Simulation summary

Calculations on wz-ZnO with Ga and compensating vacancies on 12.5% and 6.25% of the cation lattice sites, respectively (fully relaxed, single Zn₃₉Ga₆O₄₈ SQS, single domain) with r2SCAN+rVV10 (remark: this method missed its lab check) yield a piezo coefficient d33 of 14.7 pm/V, a piezo coefficient d31 of -6.4 pm/V, a piezo coefficient d15 of -13.0 pm/V and an effective d33,f of a film clamped by its substrate, along c of 7.95 pm/V.
With r2SCAN ΔSCF on r2SCAN+rVV10 geometries, we obtain for a surface As atom (bonded to 3 Ga, and to Hf of the adsorbate; 0.1 Å below the adsorbate-free surface's top heavy atom) beside intact adsorbed Hf(NMe2)4 on bare, unpassivated (110) GaAs (at a coverage of 0.74/nm²) (remark: its lab check passed, but had no case like this; its calibration, in a metal, may not carry over) a BE(As 3d5/2) relative to E_vac of the surface prior to adsorption (single-line experimental calibration) of 45.34 eV.
Calculations on a silicon-for-gallium substitution complexed with a tellurium-for-phosphorus substitution in zinc blende GaP (F4̄3m, cubic) (charge 0, atom: Ga with 3 P at 2.33 to 2.35 Å and 1 Te at 2.61 Å, 2.6 Å from the defect) with PBEsol ΔSCF on r2SCAN geometries (remark: such values missed their lab check, which had only other elements; one k-point can split like atoms by about 0.3 eV) yield a Ga 2p BE shift vs. pristine crystal of 0.09 eV.
With r2SCAN+rVV10, we obtain for wurtzite AlN co-doped with Ca (8.33% of cation sites) and Hf (8.33% of cation sites) ((0001) film, in-plane biaxial strain +2%, a single quasi-random Al₄₀Ca₄Hf₄N₄₈ configuration, best (lowest) unconstrained path found for reversing P in 48 f.u.) (remark: not checked against measurements) a polarisation switching barrier of 63.4 meV per formula unit.
With RPBE on rescaled r2SCAN geometries, we obtain for an extra F atom in amorphous Ru72B28 (in one cell, at the most stable site, with nearby atoms Ru 2.18, Ru 2.23, Ru 2.27, B 2.44, Ru 2.70, Ru 2.74, Ru 2.75 Å away, without zero-point energy) (remark: not checked against measurements; a site's energy may be too low, if the glass itself settled; a most stable site has a host atom moved to another place, and a lower one may have been missed; a learned potential made the glass) an energy of solution per solute atom at the most favorable site with respect to gas-phase F₂ of -0.49 eV.
With rev-vdW-DF2, we obtain for atomic I adsorbed on Co/Si-terminated CoSi2(110) (remark: this method missed its lab check on binding energies) an adsorption free energy in the harmonic approximation at 200 °C and 10 Pa of -1.65 eV, an adsorption free energy in the harmonic approximation at 300 °C and 10 Pa of -1.45 eV and an adsorption free energy in the harmonic approximation at 400 °C and 10 Pa of -1.24 eV.
Calculations on the pre-reaction complex of the gas-phase ligand exchange Sc(CH₃)Br₂ + Al(CH₃)₃ → Sc(CH₃)₂Br + Al(CH₃)₂Br (singlet spin state) with ωB97X-D3(BJ) yield a ΔS with respect to the free reactants at 298 K and 1 bar of -211.8 J/(mol K), a length of the additional Sc-Al bond between the two reactants of 2.78 Å, a Sc-Al MBO (additional reactant–reactant bond) of 0.18, a length of the additional C-Al bond between the two reactants of 2.12 Å, a C-Al MBO (additional reactant–reactant bond) of 0.55 and a sum of Hirshfeld atomic charges Σq over the fragment from reactant 1 of -0.02 e.
Calculations on the etch step (*Si)SiF3 + *Ge-F → *Si-*Ge + SiF4(g), where the two that stay were already bonded before the step (SiF4 leaving, with a neighbour's F; once the site has reacted with 2 F2) on Si₀.₅Ge₀.₅(100)(2×1) with two F per dimer (one on each atom) (starting coordination of the Si site: 3 F at 1.56, 1.58, 1.60 Å + 1 Si at 2.33 Å, scissile bond 2.33 Å, A_cell = 1.22 nm²) with HSE06-D3(BJ)//r2SCAN+rVV10 (remark: r2SCAN+rVV10 missed its lab check on desorption; may include the relief of strain in an etched pit; one random arrangement of the alloy) yield an energy of reaction to form the isolated products of -0.09 eV.
With r2SCAN+rVV10, we obtain for layered hexagonal (held flat) ZnO with Na on 4.17% of the cation sites and Al on 4.17% of the cation sites (stress-free, one quasi-random Zn44Na2Al2O48 cell) (remark: not checked against measurements) an E − E_wz of 95.5 meV per formula unit.
With r2SCAN on HSE06 geometries, we obtain for Sr on Zr's site next to Ta on Zr's site in monoclinic ZrO2 (P21/c) (charge -2, spin 1/2, about C1 symmetry, nucleus: Zr with 7 O at 2.06 to 2.27 Å, 3.42 Å from the atom with the most spin) a spin density integrated over the atom's Voronoi cell of 0.016 electrons.
Calculations on S on Ge's site next to a vacancy of Ge in diamond-cubic Ge (Fd-3m) (at the measured lattice, charge +1, spin 1/2, about Cs symmetry) with DD-PBE0 on HSE06 geometries (remark: probably depends on the cell's size; sensitive to the k-mesh) yield a spin population summed over all Ge atoms of 0.99 electrons and a spin population summed over all S atoms of 0.01 electrons.
With LAK on r2SCAN geometries, we obtain for a Ga atom (bonded to 5 O at 1.87 to 2.11 Å) in a-InGaZnO (In:Ga:Zn = 2:3:1) (melt-quench model no. 8, without defects) (remark: such values missed their lab check; a learned potential made the glass) a ⁷¹Ga quadrupole coupling constant (C_Q) of -18.1 MHz.